Computed values

formula & case & method & remark & energy asymmetry between the polar states, E(P_up) − E(P_down) [J/m2] \\
\hline
TiN/o-ZrO2/TiN stack in short circuit ((001)-oriented Pca2_1 film, Ti-terminated (111) electrodes) & 8 cation planes thick, rock-salt TiN strained to fit the film, abrupt single-domain model, polarization counted from cubic fluorite, with 1 O removed for each outermost cation at its top interface & spin-polarized r²SCAN+rVV10 on geometries relaxed without spin & not checked against measurements & -0.17 \\
a shorted capacitor of polar (Pca21) Hf0.5Zr0.5O2 (001) between N-ended TiN(111) electrodes & 8 cation planes thick, ordered alloy, rock-salt TiN strained to fit the film, abrupt single-domain model, polarization counted from cubic fluorite, with 1 O added for each outermost cation at its top interface & PBEsol on r²SCAN+rVV10 geometries & not checked against measurements; an electrode reconstructed & 0.06 \\